Relaxed structures from a DFT study of W on Si's site at the 90° Shockley partial in Si (Fd-3m)

They can include metastable forms and reference structures, such as a clean host or a free molecule. Learned potentials proposed many of the starting structures, and made any amorphous part.

The defect in the dipole's cell (Si575W), relaxed in r2SCAN:
576
Lattice="18.8602 -18.9094 0.0129 21.0645 18.9094 -0.0214 0 0 15.3992" pbc="T T T"
Si 19.637 -16.146 0.027
Si 21.827 -15.345 0.024
Si 15.065 -12.999 0.02
Si 21.741 -12.986 0.014
Si 17.288 -12.204 0.02
Si 23.927 -12.155 0.01
Si 10.549 -9.869 0.018
Si 17.261 -9.838 0.013
Si 23.908 -9.809 0.002
Si 19.488 -9.053 0.008
Si 19.521 -6.693 0.006
Si 8.258 -5.885 0.013
Si 15.072 -5.895 0.004
Si 28.383 -5.937 0.009
Si 34.75 -3.581 0.037
Si 8.181 -3.511 0.002
Si 15.171 -3.529 0.001
Si 3.669 -2.759 0.027
Si 17.447 -2.755 -0.001
Si 17.747 -0.406 0.009
Si 1.069 0.398 0.043
Si 34 2.714 0.026
Si 7.339 2.79 0.003
Si 20.268 2.751 0.001
Si 13.747 2.894 0.012
Si 22.518 3.545 0
Si 36.214 3.544 0.011
Si 15.958 3.603 0.001
Si 29.372 5.794 0.024
Si 16.02 5.937 0.003
Si 22.624 5.904 0.001
Si 31.609 6.638 0.006
Si 18.228 6.715 -0.001
Si 24.87 6.675 0.006
Si 24.896 9.042 0.004
Si 18.246 9.063 0.004
Si 13.852 9.817 0.013
Si 27.134 9.819 0.014
Si 20.455 9.853 -0.001
Si 13.827 12.148 0.036
Si 20.415 12.21 0.002
Si 27.103 12.197 0.004
Si 15.999 12.981 0.013
Si 22.625 12.996 0.001
Si 22.523 15.354 0.004
Si 18.062 16.15 0.018
Si 30.677 -2.857 0.143
W 29.163 -1.004 0.091
Si 3.336 -0.399 0.088
Si 36.567 -0.408 0.05
Si 34.287 0.35 0.068
Si 7.625 0.427 0.076
Si 29.373 3.386 0.051
Si 13.351 0.612 0.26
Si 11.136 0.615 1.254
Si 11.719 -3.424 1.807
Si 10.579 2.867 1.758
Si 18.422 -12.986 1.942
Si 25.024 -12.958 1.921
Si 13.916 -12.232 1.945
Si 20.63 -12.197 1.937
Si 13.904 -9.847 1.933
Si 20.6 -9.841 1.93
Si 27.189 -9.817 1.9
Si 16.142 -9.051 1.94
Si 29.407 -9.098 1.915
Si 9.434 -9.044 1.945
Si 22.809 -9.042 1.929
Si 29.414 -6.776 1.933
Si 16.174 -6.678 1.94
Si 22.838 -6.693 1.921
Si 9.435 -6.638 1.933
Si 18.422 -5.902 1.933
Si 25.058 -5.916 1.911
Si 11.688 -5.824 1.87
Si 25.132 -3.569 1.896
Si 18.526 -3.539 1.935
Si 27.354 -2.794 1.922
Si 14.059 -2.7 1.906
Si 20.777 -2.746 1.922
Si 21.051 -0.395 1.916
Si 27.569 -0.444 1.876
Si 23.32 0.398 1.864
Si 37.69 0.408 1.931
Si 23.632 2.745 1.913
Si 4.072 2.762 1.939
Si 16.972 2.754 1.931
Si 32.785 3.446 1.939
Si 19.198 3.549 1.928
Si 25.928 3.49 1.91
Si 6.224 3.608 1.906
Si 12.714 3.729 1.917
Si 32.748 5.837 1.93
Si 19.3 5.905 1.925
Si 25.997 5.866 1.921
Si 12.737 6.037 1.925
Si 14.953 6.735 1.927
Si 21.525 6.699 1.924
Si 8.343 6.768 1.857
Si 28.274 9.017 1.937
Si 14.957 9.062 1.936
Si 21.556 9.06 1.926
Si 23.782 9.845 1.926
Si 17.151 9.855 1.928
Si 17.109 12.2 1.932
Si 23.752 12.211 1.928
Si 19.302 12.996 1.928
Si 25.977 13.005 1.929
Si 19.192 15.347 1.927
Si 21.382 16.147 1.925
Si 21.064 18.506 1.933
Si 16.318 -16.14 1.952
Si 18.521 -15.343 1.952
Si 31.608 -6.028 2
Si 4.827 -3.537 1.954
Si 33.667 -2.768 1.966
Si 7.052 -2.707 1.96
Si 33.083 -0.46 1.959
Si 14.532 -0.372 2.007
Si 30.591 0.067 1.967
Si 4.468 0.413 2.009
Si 16.751 0.401 1.956
Si 30.548 2.52 1.954
Si 28.264 6.612 1.952
Si 31.556 -3.712 2.094
Si 6.783 -0.34 2.111
Si 11.232 -0.341 3.465
Si 9.467 3.682 3.693
Si 26.091 -9.07 3.832
Si 26.097 -6.743 3.84
Si 12.794 -6.629 3.827
Si 28.31 -6.037 3.842
Si 21.758 -5.898 3.847
Si 28.339 -3.729 3.834
Si 21.866 -3.543 3.838
Si 24.099 -2.752 3.828
Si 10.657 -2.648 3.755
Si 24.357 -0.402 3.79
Si 36.614 -0.4 3.834
Si 26.603 0.381 3.809
Si 34.344 0.376 3.773
Si 27.043 2.705 3.849
Si 13.688 2.782 3.824
Si 20.279 2.752 3.849
Si 22.532 3.543 3.837
Si 22.633 5.907 3.843
Si 9.45 6.007 3.76
Si 18.211 6.692 3.849
Si 24.882 6.683 3.841
Si 11.643 6.772 3.845
Si 18.237 9.044 3.848
Si 11.641 9.093 3.85
Si 24.912 9.059 3.846
Si 27.146 12.249 3.849
Si 22.509 15.345 3.849
Si 19.643 -16.144 3.878
Si 21.829 -15.343 3.876
Si 15.079 -12.994 3.867
Si 21.733 -12.991 3.864
Si 17.299 -12.202 3.868
Si 23.926 -12.194 3.856
Si 10.55 -9.869 3.867
Si 23.892 -9.851 3.851
Si 17.271 -9.838 3.86
Si 19.496 -9.053 3.857
Si 12.78 -9.028 3.85
Si 19.532 -6.694 3.851
Si 15.057 -5.867 3.863
Si 8.321 -5.804 3.866
Si 34.783 -3.579 3.875
Si 15.13 -3.491 3.868
Si 8.305 -3.388 3.858
Si 3.647 -2.767 3.87
Si 17.426 -2.741 3.861
Si 3.321 -0.406 3.88
Si 17.726 -0.392 3.918
Si 1.085 0.404 3.861
Si 13.433 0.425 3.9
Si 19.995 0.401 3.868
Si 34.017 2.734 3.851
Si 7.292 2.893 3.858
Si 29.407 3.325 3.894
Si 15.906 3.551 3.851
Si 36.231 3.553 3.855
Si 29.391 5.758 3.875
Si 15.997 5.902 3.851
Si 31.619 6.637 3.857
Si 13.861 9.811 3.867
Si 20.446 9.842 3.851
Si 27.154 9.854 3.851
Si 13.849 12.133 3.896
Si 20.409 12.198 3.852
Si 16.014 12.982 3.859
Si 22.616 12.987 3.851
Si 18.09 16.154 3.85
Si 30.472 -2.882 4.012
Si 7.693 0.601 4.129
Si 29.993 -0.599 4.346
Si 9.9 0.605 5.126
Si 27.803 -0.605 5.513
Si 10.444 2.849 5.627
Si 11.709 -3.433 5.741
Si 27.325 -2.876 5.739
Si 23.338 0.403 5.74
Si 8.356 6.746 5.71
Si 16.308 -16.144 5.807
Si 18.514 -15.35 5.806
Si 18.418 -12.991 5.797
Si 25.021 -12.946 5.795
Si 13.946 -12.201 5.791
Si 20.626 -12.203 5.792
Si 13.919 -9.826 5.774
Si 20.593 -9.847 5.785
Si 27.196 -9.83 5.753
Si 22.801 -9.054 5.775
Si 29.401 -9.064 5.783
Si 9.432 -9.047 5.79
Si 16.155 -9.043 5.783
Si 16.186 -6.677 5.777
Si 22.827 -6.706 5.774
Si 29.402 -6.741 5.789
Si 9.433 -6.646 5.789
Si 31.611 -6.01 5.826
Si 18.433 -5.902 5.776
Si 25.039 -5.932 5.763
Si 11.681 -5.83 5.766
Si 4.809 -3.553 5.788
Si 25.113 -3.593 5.76
Si 18.543 -3.543 5.771
Si 33.709 -2.779 5.8
Si 7.019 -2.709 5.776
Si 14.02 -2.694 5.817
Si 20.795 -2.746 5.765
Si 21.09 -0.397 5.771
Si 33.472 -0.41 5.765
Si 4.301 0.405 5.836
Si 16.597 0.407 5.844
Si 37.713 0.406 5.759
Si 16.961 2.749 5.779
Si 4.073 2.771 5.79
Si 23.624 2.753 5.761
Si 19.195 3.542 5.771
Si 25.905 3.519 5.758
Si 32.868 3.512 5.797
Si 6.232 3.628 5.803
Si 12.658 3.582 5.75
Si 12.704 5.928 5.756
Si 19.299 5.902 5.773
Si 25.988 5.885 5.767
Si 32.79 5.884 5.782
Si 28.252 6.63 5.773
Si 14.919 6.688 5.775
Si 21.527 6.69 5.77
Si 14.942 9.026 5.786
Si 28.268 9.027 5.771
Si 21.556 9.052 5.774
Si 17.143 9.826 5.772
Si 23.782 9.834 5.774
Si 17.116 12.172 5.77
Si 23.747 12.2 5.774
Si 19.304 12.991 5.777
Si 25.969 12.99 5.773
Si 19.204 15.347 5.775
Si 21.394 16.149 5.777
Si 21.106 18.514 5.776
Si 31.59 -3.691 5.875
Si 6.514 -0.374 5.89
Si 14.271 -0.333 5.946
Si 30.655 2.654 5.86
Si 31.265 0.342 6.068
Si 9.805 -0.374 7.314
Si 26.795 0.33 7.519
Si 10.403 -2.682 7.599
Si 24.474 -0.407 7.616
Si 9.462 3.673 7.587
Si 9.441 5.996 7.637
Si 19.637 -16.149 7.735
Si 21.825 -15.349 7.728
Si 15.074 -12.992 7.723
Si 21.737 -12.991 7.718
Si 17.295 -12.198 7.723
Si 23.922 -12.162 7.712
Si 10.552 -9.863 7.718
Si 17.266 -9.833 7.715
Si 23.9 -9.82 7.704
Si 12.788 -9.049 7.701
Si 19.491 -9.049 7.71
Si 26.106 -9.04 7.677
Si 12.818 -6.664 7.676
Si 19.525 -6.688 7.706
Si 26.13 -6.7 7.687
Si 8.256 -5.885 7.713
Si 15.075 -5.893 7.704
Si 21.753 -5.897 7.699
Si 28.34 -5.935 7.708
Si 28.389 -3.593 7.7
Si 34.811 -3.629 7.693
Si 8.178 -3.511 7.703
Si 15.175 -3.527 7.701
Si 21.864 -3.538 7.695
Si 3.667 -2.76 7.73
Si 17.452 -2.753 7.698
Si 24.099 -2.747 7.681
Si 17.761 -0.405 7.706
Si 36.718 -0.405 7.708
Si 20.008 0.4 7.685
Si 34.512 0.377 7.684
Si 27.04 2.69 7.654
Si 34.02 2.714 7.73
Si 7.336 2.789 7.704
Si 20.274 2.751 7.697
Si 13.747 2.894 7.712
Si 29.346 3.434 7.708
Si 22.527 3.541 7.691
Si 15.958 3.603 7.701
Si 36.228 3.554 7.721
Si 29.37 5.826 7.702
Si 16.02 5.937 7.701
Si 22.627 5.901 7.696
Si 31.614 6.646 7.701
Si 11.646 6.738 7.676
Si 18.228 6.716 7.699
Si 24.874 6.669 7.699
Si 24.897 9.039 7.701
Si 11.645 9.06 7.68
Si 18.246 9.065 7.703
Si 13.855 9.809 7.71
Si 27.136 9.811 7.704
Si 20.456 9.852 7.7
Si 13.837 12.137 7.733
Si 20.417 12.208 7.704
Si 27.103 12.193 7.7
Si 16.022 12.945 7.693
Si 22.626 12.996 7.703
Si 22.52 15.355 7.707
Si 18.103 16.14 7.703
Si 30.603 -2.88 7.825
Si 3.334 -0.4 7.802
Si 1.067 0.396 7.768
Si 7.618 0.425 7.78
Si 13.35 0.612 7.96
Si 31.147 -0.629 8.239
Si 11.135 0.615 8.953
Si 33.29 -0.604 9.411
Si 11.719 -3.424 9.506
Si 10.579 2.866 9.457
Si 18.418 -12.99 9.647
Si 25.022 -12.961 9.622
Si 13.897 -12.253 9.645
Si 20.627 -12.199 9.64
Si 13.895 -9.861 9.634
Si 20.598 -9.842 9.632
Si 27.186 -9.822 9.599
Si 16.135 -9.06 9.641
Si 29.403 -9.1 9.615
Si 9.432 -9.044 9.645
Si 22.806 -9.041 9.629
Si 29.402 -6.781 9.617
Si 16.172 -6.684 9.64
Si 22.838 -6.69 9.623
Si 9.434 -6.638 9.633
Si 18.421 -5.904 9.634
Si 25.052 -5.905 9.61
Si 11.687 -5.824 9.57
Si 25.149 -3.552 9.608
Si 18.528 -3.54 9.633
Si 33.748 -2.889 9.631
Si 27.363 -2.774 9.618
Si 14.06 -2.7 9.604
Si 20.782 -2.747 9.619
Si 21.076 -0.397 9.61
Si 27.611 -0.415 9.568
Si 23.358 0.392 9.557
Si 23.633 2.742 9.608
Si 4.071 2.759 9.643
Si 16.977 2.755 9.629
Si 32.734 3.389 9.638
Si 25.924 3.481 9.604
Si 6.223 3.605 9.608
Si 19.204 3.55 9.626
Si 12.714 3.729 9.617
Si 32.722 5.803 9.626
Si 19.302 5.908 9.625
Si 25.996 5.86 9.617
Si 12.737 6.037 9.624
Si 28.258 6.617 9.648
Si 14.954 6.732 9.627
Si 21.529 6.697 9.623
Si 8.34 6.764 9.558
Si 28.27 9.019 9.634
Si 14.959 9.057 9.634
Si 21.556 9.058 9.627
Si 23.783 9.842 9.626
Si 17.152 9.853 9.631
Si 17.113 12.197 9.636
Si 23.75 12.209 9.631
Si 19.303 12.994 9.632
Si 25.977 13 9.629
Si 19.191 15.345 9.638
Si 21.378 16.145 9.635
Si 16.311 -16.148 9.664
Si 18.515 -15.348 9.659
Si 31.602 -6.045 9.689
Si 31.6 -3.732 9.739
Si 4.823 -3.541 9.658
Si 7.048 -2.708 9.662
Si 14.536 -0.372 9.703
Si 4.459 0.41 9.723
Si 16.757 0.401 9.651
Si 37.661 0.397 9.681
Si 30.387 2.66 9.693
Si 21.045 18.502 9.665
Si 6.777 -0.342 9.817
Si 29.822 0.355 9.835
Si 11.236 -0.342 11.162
Si 9.468 3.68 11.393
Si 23.891 -9.85 11.55
Si 26.09 -9.068 11.53
Si 12.775 -9.034 11.55
Si 26.096 -6.739 11.533
Si 12.793 -6.633 11.526
Si 28.306 -6.033 11.532
Si 21.752 -5.901 11.548
Si 28.357 -3.722 11.505
Si 21.856 -3.547 11.541
Si 24.083 -2.749 11.527
Si 10.658 -2.648 11.454
Si 24.336 -0.399 11.529
Si 36.472 -0.418 11.55
Si 34.116 0.306 11.504
Si 26.57 0.364 11.515
Si 13.69 2.783 11.522
Si 20.283 2.751 11.549
Si 22.537 3.539 11.539
Si 22.636 5.903 11.544
Si 9.45 6.005 11.459
Si 24.885 6.677 11.542
Si 11.643 6.77 11.545
Si 11.639 9.089 11.547
Si 24.913 9.054 11.546
Si 27.146 12.244 11.55
Si 19.639 -16.148 11.583
Si 21.826 -15.345 11.577
Si 15.052 -13.022 11.568
Si 21.732 -12.993 11.565
Si 17.279 -12.22 11.568
Si 23.924 -12.195 11.556
Si 10.547 -9.876 11.566
Si 17.261 -9.853 11.561
Si 19.488 -9.061 11.557
Si 19.526 -6.701 11.553
Si 15.055 -5.87 11.562
Si 8.321 -5.805 11.566
Si 34.781 -3.597 11.604
Si 15.13 -3.492 11.566
Si 8.306 -3.39 11.557
Si 30.5 -2.889 11.636
Si 3.641 -2.77 11.576
Si 17.425 -2.741 11.558
Si 3.304 -0.41 11.594
Si 17.73 -0.392 11.613
Si 1.059 0.398 11.59
Si 13.436 0.425 11.596
Si 20.003 0.4 11.56
Si 26.994 2.698 11.569
Si 33.955 2.685 11.552
Si 7.294 2.891 11.558
Si 36.185 3.519 11.553
Si 15.909 3.551 11.55
Si 29.359 5.801 11.604
Si 15.999 5.903 11.552
Si 31.604 6.627 11.558
Si 18.211 6.695 11.551
Si 18.234 9.049 11.555
Si 13.86 9.801 11.565
Si 20.445 9.842 11.554
Si 27.155 9.849 11.555
Si 13.847 12.119 11.584
Si 20.404 12.2 11.559
Si 16.01 12.968 11.569
Si 22.613 12.986 11.555
Si 22.501 15.344 11.559
Si 18.076 16.154 11.564
Si 29.325 3.398 11.662
Si 7.7 0.6 11.828
Si 30.008 -0.616 11.95
Si 9.906 0.605 12.825
Si 27.904 -0.571 13.214
Si 10.447 2.85 13.326
Si 27.194 -9.831 13.449
Si 11.71 -3.433 13.439
Si 27.331 -2.852 13.395
Si 12.661 3.582 13.449
Si 8.356 6.745 13.409
Si 16.285 -16.157 13.502
Si 18.497 -15.36 13.502
Si 18.409 -12.999 13.495
Si 25.022 -12.946 13.494
Si 13.917 -12.23 13.49
Si 20.621 -12.206 13.49
Si 13.905 -9.847 13.473
Si 20.593 -9.848 13.484
Si 16.143 -9.057 13.482
Si 29.398 -9.072 13.484
Si 9.431 -9.05 13.491
Si 22.804 -9.05 13.474
Si 16.178 -6.686 13.476
Si 22.834 -6.699 13.474
Si 29.401 -6.748 13.471
Si 9.433 -6.648 13.488
Si 31.606 -6.029 13.511
Si 18.425 -5.908 13.475
Si 25.051 -5.917 13.46
Si 11.681 -5.831 13.464
Si 31.544 -3.716 13.542
Si 4.811 -3.555 13.487
Si 25.108 -3.572 13.457
Si 18.532 -3.548 13.471
Si 33.658 -2.776 13.519
Si 7.021 -2.71 13.475
Si 14.02 -2.694 13.515
Si 20.782 -2.749 13.465
Si 21.065 -0.399 13.48
Si 4.311 0.406 13.532
Si 16.598 0.407 13.539
Si 23.304 0.405 13.457
Si 37.591 0.383 13.483
Si 16.962 2.749 13.478
Si 4.076 2.771 13.488
Si 23.615 2.753 13.477
Si 19.196 3.541 13.47
Si 25.895 3.518 13.484
Si 32.804 3.454 13.498
Si 6.234 3.628 13.502
Si 32.755 5.842 13.481
Si 12.706 5.927 13.455
Si 19.3 5.901 13.473
Si 25.982 5.886 13.48
Si 28.242 6.642 13.508
Si 14.92 6.69 13.477
Si 21.528 6.689 13.47
Si 14.941 9.028 13.489
Si 28.264 9.034 13.487
Si 21.556 9.05 13.474
Si 17.138 9.835 13.482
Si 23.783 9.832 13.473
Si 17.102 12.184 13.491
Si 23.747 12.197 13.474
Si 19.292 12.998 13.483
Si 25.97 12.989 13.473
Si 19.183 15.356 13.491
Si 21.376 16.15 13.486
Si 21.032 18.508 13.488
Si 6.521 -0.375 13.588
Si 33.19 -0.444 13.568
Si 14.272 -0.333 13.643
Si 30.579 2.568 13.572
Si 30.884 0.182 13.936
Si 9.811 -0.374 15.012
Si 10.406 -2.682 15.297
Si 24.413 -0.42 15.339
Si 26.688 0.335 15.255
Si 9.464 3.674 15.285
Si 9.442 5.997 15.336
Si 12.785 -9.053 15.399
Si 26.121 -9.027 15.375
Si 12.815 -6.667 15.375
Si 26.148 -6.677 15.384
Si 21.749 -5.903 15.398
Si 28.351 -3.573 15.363
Si 21.847 -3.546 15.394
Si 24.078 -2.756 15.379
Si 19.988 0.401 15.391
Si 27.045 2.681 15.379
Si 11.647 6.738 15.375
Si 11.646 9.061 15.379
